Computed values

amorphous Si52Al25Zr23 oxide; r2SCAN+rVV10 (remark: a learned potential made the glass); density ρ 3.085 g cm⁻³; modulus of elasticity 82.9 GPa; mean cation coordination number 4.49; average distance between bonded atoms 1.809 Å; formation energy per atom -3.14 eV atom⁻¹
a-Zr₀.₅₅Al₀.₂₇Y₀.₁La₀.₀₈O₁.₇₇₅; r²SCAN (remark: a learned potential made the glass); static k value 18.7
a-La₀.₄₉Zr₀.₃₁Y₀.₁₁Si₀.₀₉O₁.₇; r²SCAN (remark: a learned potential made the glass); static k value 21.9
a-Al₀.₇₂La₀.₂₈O₁.₅; r2SCAN with HSE06's shift (remark: a learned potential made the glass); optical constant n at 633 nm 1.803
a-Hf₀.₆₂Al₀.₂₇La₀.₁₁O₁.₈₁; r2SCAN with HSE06's shift (remark: a learned potential made the glass); calculated band gap energy by the Tauc method 5.75 eV; optical constant n at 633 nm 1.997
a-Mg0.54Si0.37Ta0.09O1.5; HSE06 (remark: a learned potential made the glass); calculated band gap Eg including band-tail states 5.43 eV
amorphous Al77Y23 oxide; r2SCAN+rVV10 (remark: a learned potential made the glass); density ρ 3.658 g cm⁻³; modulus of elasticity 131 GPa; mean cation coordination number 4.93; average distance between bonded atoms 1.951 Å; formation energy per atom -3.38 eV atom⁻¹
a-Ge₄₅Sb₂₁Te₃₄; r2SCAN+rVV10 (remark: a learned potential made the glass); density ρ 5.645 g cm⁻³; modulus of elasticity 34.1 GPa; ⟨CN⟩ 3.22; average distance between bonded atoms 2.694 Å; formation energy per atom 0.102 eV atom⁻¹